Calculated properties

compound & symmetry & system & functional & remark & calculated bandgap [eV] \\
\hline
Nb3CN2 & P2_1 & (1 1 0) surface plane, d_slab = 8.8 Å & HSE06 & - & 0.00 \\
BeHg4Te5 & Cm & - & r2SCAN & doubtful: the gap is so narrow that the bands may be crossed or inverted & 0.11 \\